First-principles data

MgZnSnO4 [Imma, orthorhombic] | DFT (r2SCAN) | one-third of the trace of the high-frequency dielectric tensor: 3.659 | long-wavelength index of refraction (isotropic average): 1.913
BeO [F-43m, cubic] | AM05 | one-third of the trace of the high-frequency dielectric tensor: 3.125 | long-wavelength index of refraction (isotropic average): 1.768 | optical anisotropy Δn (ne − no): 0.000 [experiment: BeO (P63mc): electronic permittivity 2.93 (infrared Lorentz oscillator parameter), size of the birefringence 0.014 (single crystal); BeO (hexagonal, P63mc): refractive index 1.719 (293 K)]